DFT results

aqueous cleavage of the Si-O bond of Si(OH)2-O in the ring Si(OH)2O(SiH2O)2 (a cluster model of strained SiO2) by water (helped by H3PO4), 3 additional explicit water molecules, 1 M etchant, associative mechanism by PBE0-D3(BJ)/SMD//B3LYP-D4 (remark: this method missed its lab check) → Gibbs energy of activation at 25 °C taken as the largest increase from the reactants or any preceding minimum 73.7 kJ mol⁻¹, log10 k (Eyring, per bond, k in s⁻¹, 25 °C, 1 M etchant) -0.1